{"formula": "tetragonal Mn2Co2IrPtGa2", "sg": "P-4m2, tetragonal", "xc": "r2SCAN", "Mn atomic magnetic moment μ(Mn) [μ_B]": 3.47, "Ir atomic magnetic moment μ(Ir) [μ_B]": 0.09, "Pt atomic magnetic moment μ(Pt) [μ_B]": 0.18, "Ga atomic magnetic moment μ(Ga) [μ_B]": -0.06}
{"formula": "Ta6MnSn2", "sg": "P-62m", "xc": "r2SCAN", "Js [T]": 0.056, "spin polarization of the density of states at the Fermi level [%]": 5}
{"formula": "tetragonal V2CoIr2CuAl2", "sg": "P-4m2, tetragonal", "xc": "r2SCAN", "V atomic magnetic moment μ(V) [μ_B]": 0.38, "Co atomic magnetic moment μ(Co) [μ_B]": 1.66}
{"formula": "NbIrPd", "sg": "Cmcm", "case": "193Ir Mössbauer spectrum", "xc": "r2SCAN", "Ir isomer shift relative to Ir metal [mm/s]": 1.02}